Simulation summary

Formula; Case; Theory; Remark; Shortest bond length W-W [Å]; Longest bond length W-W [Å]; Bond length W-O (to the adsorbate) [Å]
bare W(110) slab; "surface W atom (bonded to 10 W, and to O of the adsorbate; 0.1 Å above the adsorbate-free surface's top heavy atom; one of 3 alike) beside intact adsorbed Si(OEt)4, coverage 0.88 × 10¹⁴ cm⁻²"; r²SCAN+rVV10; "partly dissociated, with a bond stretched by over 18%; at best metastable, as a reacted form is lower"; 2.71; 3.24; 2.22